We ran r2SCAN+rVV10 on NaSn2Se3 (sodium tin selenide) [Immm] and found that its total magnetic moment per atom is 0.00 μB/atom.

We ran LDA on Ti4CN3 [Pm-3m] and found that its bulk modulus B0 is 313 GPa.

We ran HSE06 on SrNb2O4 [Pbcm] and found that its calculated Eg^dir is 2.26 eV.

We ran r2SCAN on FeGa2Se4 (iron gallium selenide) [P-42m] and found that its ΔEf is -0.62 eV per atom.

When Ca3Se2Cl2 [R-3m] is calculated with r2SCAN+rVV10, the total magnetic moment per atom is 0.00 μB/atom.

When Al_{P} in LaP7 (lanthanum phosphide) [P21/c] is calculated with the study of a defect (r2SCAN, against HSE06's band edges), the formation energy of the defect with the Fermi level at mid-gap, under growth conditions that favour it is 1.80 eV.

We ran HSE06 on Ba4In6O13 [Iba2] and found that its calculated Eg is 1.63 eV.

When the (210) surface plane of B2 CdO is calculated with r2SCAN (remark: perhaps lowered by a distortion), the surface formation energy is 0.73 J/m2. Measurements on CdO (Fm-3m) find a mean surface energy of 0.5 J/m² (rough surface enthalpy from heat of dissolution of powder, heat of solution calorimetry).

We ran r2SCAN on the (001) surface plane of MnFe4Ge (manganese iron germanide) [Cmmm] and found that its surface formation energy is 1.85 J/m2.

When Mn5O8 (manganese oxide) [C2/m] is calculated with r2SCAN+U (on a learned potential's structures, which DFT didn't relax again where its forces were small, with any size correction from that potential's own relaxations) (remark: here with no correction for the supercell's size), the diffusion barrier of interstitial copper along the most favourable path is 0.324 eV.

When the (010) surface plane of Fe-Co-Sn compound FeCo2Sn3 [Pmma] is calculated with r2SCAN, the surface formation energy is 0.90 J/m2.

We ran r2SCAN+U on Li2CuW2O8 [P-1] and found that its ΔEf is -2.09 eV per atom.

We ran r2SCAN on the (001) surface plane of Y-Ni-Zn compound Y4Ni3Zn [Pmm2] (spin-paired calculation) and found that its surface formation energy is 0.94 J/m2.

We ran r2SCAN on the (10-12) surface plane of Ta-Cu compound Ta4Cu3 [P6/mmm] and found that its surface formation energy is 2.46 J/m2.

When TiVC2 (titanium vanadium carbide) [R-3m] is calculated with PBEsol, the V/N is 9.3 A^3/atom.

When In2GeSe [I-42d] is calculated with r2SCAN+rVV10, the ΔEf is -0.31 eV per atom.

We ran HSE06 on MgIn2Se4 [Fd-3m] and found that its calculated Eg is 1.84 eV.

We ran r2SCAN on BaBi2O4 (barium bismuth oxide) [C2/m] and found that its ΔEf is -1.83 eV per atom.

We ran r2SCAN on the (112) surface plane of Sr-Mg-In compound SrMg6In2 [P4/mmm] and found that its work function φ is 3.77 eV.

When Sr23LuZr4O32 (strontium lutetium zirconium oxide) [Cmmm] is calculated with r2SCAN, the bulk modulus B0 is 88 GPa.

We ran r2SCAN+rVV10 on the (111) surface plane of NaBa2ReO6 (sodium barium rhenium oxide) [Fm-3m] (remark: about 1.9 eV more on a face of like energy) and found that its semi-local DFT electron affinity (EA) is 1.67 eV and its semilocal ionisation potential IP = E_vac − EV is 4.00 eV.

When the (103) surface plane of Ag-Cd-Zn compound Ag2CdZn [P4/mmm] is calculated with r2SCAN+rVV10, the surface formation energy is 1.21 J/m2.

When Bi4As2S3 [P-3m1] is calculated with HSE06 with spin-orbit coupling, the calculated Eg is 0.08 eV.

We ran r2SCAN on Y15TaSi16 (yttrium tantalum silicide) [Cmm2] and found that its theoretical density is 4.81 g/cm³, its E_compound − E_competing phases is 43 meV atom⁻¹, its cohesive energy (E_coh) is 5.36 eV per atom and its total DOS at the Fermi energy is 0.48 per eV per atom.

We ran r2SCAN on Hg5TeSe4 [I-4m2] and found that its V/N is 30.7 A^3/atom.

When MoIn31P32 (molybdenum indium phosphide) [Cmm2] is calculated with r2SCAN+rVV10, the maximum local magnetic moment is 1.54 Bohr magnetons and the saturation magnetization is 0.02 T.

When Nb8Mo7SbO32 [Fmm2] is calculated with HSE06, the theoretical density is 5.92 g/cm³ and the E_compound − E_competing phases is 67 meV atom⁻¹.

When the W-Ru compound WRu2 [Cmcm] is calculated with r2SCAN, the V/N is 14.3 A^3/atom.

We ran HSE06 on LiSr17Cu18P18 (lithium strontium copper phosphide) [P3m1] and found that its theoretical density is 4.74 g/cm³ and its E_compound − E_competing phases is 10 meV atom⁻¹.

When Ti_{Y} in Y3BiO6 (yttrium bismuth oxide) [R-3] is calculated with the study of a defect (r2SCAN, against HSE06's band edges), the formation energy of the defect with the Fermi level at mid-gap, under growth conditions that favour it is 1.92 eV.

We ran r2SCAN on CaLa5S8 (calcium lanthanum sulfide) [I-4] and found that its V/N is 23.8 A^3/atom.

We ran r2SCAN+rVV10 on the (213) surface plane of InSn2As (indium tin arsenide) [I-42d] and found that its surface formation energy is 0.67 J/m2.